## rhombohedral Au2PdSr [R-3m]
DFT-r2SCAN results
plasma frequency: 4.19 eV
rms Fermi velocity ⟨v_F²⟩^(1/2): 6.85 ×10⁵ m/s
ρλ: 20.5 ×10⁻¹⁶ Ω m²
lowest plasma frequency ω_p: 3.69 eV
ħω_p (max): 4.41 eV
ρλ product along the best axis: 19.8 ×10⁻¹⁶ Ω m²

## tetragonal Rh3VTi4 [I4/mmm]
DFT-r2SCAN results
ε″ (interband, 0.5 eV): 92
ε″ (interband, 0.75 eV): 64
ε″ (interband, 1 eV): 52
ε″ (interband, 1.25 eV): 49
ε″ (interband, 1.5 eV): 48
ε″ (interband, 2 eV): 34

## KCdPaCl6 [P-31c]
r2SCAN+rVV10 results
size of the spin moment per cadmium atom with spin-orbit interaction included: 0.34 μB
size of the spin moment per protactinium atom with spin-orbit interaction included: 0.98 μB
net spin moment with SOC: 1.93 μB per formula unit

## monoclinic InAtBr2 [C2/m]
r2SCAN + spin-orbit coupling results
valence-band spin-splitting energy: 0.00 meV
spin-splitting parameter α of the valence band: 0.00 eV Å
conduction-band spin splitting: 0.00 meV
spin-splitting coefficient α_CB: 0.00 eV Å

## orthorhombic MnLaSi2 [Pnma]
DFT-r2SCAN results
N_5d(E_F) of La in states/(eV·La atom): 0.48
N_4f(E_F) of La in states/(eV·La atom): 0.072
N_3d(E_F) of Mn in states/(eV·Mn atom): 0.66
N_3p(E_F) of Si in states/(eV·Si atom): 0.17

## trigonal Ga2V3TiC2 [P3m1]
DFT-r2SCAN results
G-modulus: 128 GPa
Young's modulus (Y): 310 GPa
Poisson coefficient: 0.21
D_calc: 6.21 g/cc
bulk modulus (K): 181 GPa
A_U: 0.04

## tetragonal Ru5WSi4 [P4/mmm]
DFT-r2SCAN results
W 5d electron count per atom (filled states): 4.7
barycentre of the filled part of the W 5d band referenced to the Fermi energy: -2.77 eV
Ru 4d electron count per atom (filled states): 7.5
barycentre of the filled part of the Ru 4d band referenced to the Fermi energy: -3.28 eV
Si 3p electron count per atom (filled states): 2.5
barycentre of the filled part of the Si 3p band referenced to the Fermi energy: -5.33 eV

## monoclinic CrCuNaCl6 [C2]
r2SCAN+U results
EFG tensor eigenvalue V_zz for Na: -0.28 ×10²¹ V/m²
electric field gradient asymmetry η at the sodium nucleus: 0.25
magnitude of e²qQ/h at the Na site: 0.711 MHz
highest nuclear quadrupole resonance frequency of sodium: 0.359 MHz
EFG tensor eigenvalue V_zz for Cu: -19.4 ×10²¹ V/m²
electric field gradient asymmetry η at the copper nucleus: 0.02